DFT results

[PET-OMAD-S (machine-learned potential)] monoclinic HfN5Zr5 [#12]: frequency of the lowest Γ-point optical mode (negative values denote imaginary frequencies) = 138.3 cm^-1
[r2SCAN meta-GGA] rhombohedral AlInSb2 [#160]: frequency of the lowest Γ-point optical mode (negative values denote imaginary frequencies) = 42.17 cm^-1
[PET-OMat-S (machine-learned potential)] tetragonal CNTiZr [#99]: frequency of the lowest Γ-point optical mode (negative values denote imaginary frequencies) = 162.5 cm^-1
[DFT (PBEsol)] rhombohedral GeO4Zn2 [#148], -1% strain applied along the [0001] axis: frequency of the lowest Γ-point optical mode (negative values denote imaginary frequencies) = 61.89 cm^-1
[HSE06 hybrid DFT] NbNi7 [P-6m2]: frequency of the lowest Γ-point optical mode (negative values denote imaginary frequencies) = 110.2 cm^-1
[MACE-MPA-0 (machine-learned potential)] hexagonal CoFe2Pt [#187]: frequency of the lowest Γ-point optical mode (negative values denote imaginary frequencies) = 61.83 cm^-1
[SevenNet-l3i5 (machine-learned potential)] tetragonal Co4Fe3Ni [#115]: frequency of the lowest Γ-point optical mode (negative values denote imaginary frequencies) = 101.8 cm^-1
[MACE-MPA-0+D3(BJ) (machine-learned potential)] tetragonal Hg2Te7Zn5 [#119]: frequency of the lowest Γ-point optical mode (negative values denote imaginary frequencies) = 16.05 cm^-1
[DFT (PBEsol)] TaPtNi2 [P4/mmm]: frequency of the lowest Γ-point optical mode (negative values denote imaginary frequencies) = 103.2 cm^-1
[DFT (PBEsol)] tetragonal HfInPd2 [#123], -0.75% strain applied along the [100] axis: frequency of the lowest Γ-point optical mode (negative values denote imaginary frequencies) = 87.74 cm^-1
[HSE06 hybrid DFT] trigonal Al3Cd2 [#164]: frequency of the lowest Γ-point optical mode (negative values denote imaginary frequencies) = 72.02 cm^-1
[EAM (force field)] W2Mo5Co [Pmmm]: frequency of the lowest Γ-point optical mode (negative values denote imaginary frequencies) = 93.15 cm^-1